Computed values

formula & system & method & remark & result \\
\hline
Mo$_{5}$Si$_{3}$-on-Mo$_{5}$Si$_{3}$(110) thermal ALD (Si-terminated starting surface, MoF$_{5}$ pulse then SiH$_{3}$N(CH$_{3}$)$_{2}$ pulse) & doses: 10 Pa for 2 s then 100 Pa for 10 s, with 5 s purges & a mean-field microkinetic model on rev-vdW-DF2 (worse than guessing on published processes) & this model missed its lab check; growth from the precursor alone may be false; some by-products' volatility is assumed; saturation is unsure, as dense layers rebuild the surface; no growth of Mo5Si3, with solid C favoured; that may be false, as this functional puts deposition too far uphill & net areal density of Mo atoms added per cycle at 200 °C 0.016 atoms/nm²; net areal density of Si atoms added per cycle at 200 °C 0.033 atoms/nm² \\
Mo$_{3}$Si-on-Mo$_{3}$Si(110) thermal ALD (Si-terminated starting surface, Mo(C$_{6}$H$_{6}$)$_{2}$ pulse then Si$_{3}$H$_{8}$ pulse) & doses: 10 Pa for 2 s then 100 Pa for 10 s, with 5 s purges & a mean-field microkinetic model on r2SCAN+rVV10//rev-vdW-DF2 (worse than guessing on published processes) & this model missed its lab check; the model has no sink for the precursor's carbon, so any that stays limits growth; no growth of Mo3Si; that may be false, as this functional puts deposition too far uphill; the lack of growth may be false, as a ligand can't leave in the model & net areal density of Mo atoms added per cycle at 100 °C 0.00 atoms/nm²; net areal density of Si atoms added per cycle at 100 °C 0.00 atoms/nm² \\
thermal ALD of Mo on Mo(111) from Mo(N(CH3)2)4, then O2 & doses: 10 Pa for 2 s then 100 Pa for 10 s, with 5 s purges & a mean-field microkinetic model on rev-vdW-DF2 (worse than guessing on published processes) & this model missed its lab check; the growth of metal is probably false, as such processes give oxides; the model has no sink for the precursor's carbon, so any that stays limits growth; saturation is unsure, as dense layers rebuild the surface; no growth of Mo, with solid MoO2 favoured; that may be false, as this functional puts deposition too far uphill & net areal density of Mo atoms added per cycle at 100 °C 0.00 atoms/nm²; net areal density of Mo atoms added per cycle at 200 °C 0.00 atoms/nm² \\
thermal ALD of MoSi2 on Mo/Si-terminated tetragonal MoSi2(110) from Mo(CO)6, then SiH4, then H2 & doses: 10 Pa for 2 s then 100 Pa for 10 s then 100 Pa for 10 s, with 5 s purges & a mean-field microkinetic model on rev-vdW-DF2 (worse than guessing on published processes) & this model missed its lab check; growth from the precursor alone may be false; the model has no sink for the precursor's carbon, so any that stays limits growth; unlimited, CVD-like growth from an endless supply of gas, with solid C favoured & net areal density of Mo atoms added per cycle at 300 °C 2.1 atoms/nm²; net areal density of Si atoms added per cycle at 300 °C 4.2 atoms/nm² \\